Calculations on SnHf3 (I4/mmm, No. 139) (species: F2 N2 O2) with DFT-r2SCAN yield an energy released on F2 uptake of 10.19 eV per molecule, a first-step gravimetric F2 capacity of 15.5 %, an energy released on N2 uptake of 8.56 eV per molecule, a first-step gravimetric N2 capacity of 0.5 %, an energy released on O2 uptake of 12.10 eV per molecule and a first-step gravimetric O2 capacity of 0.5 %.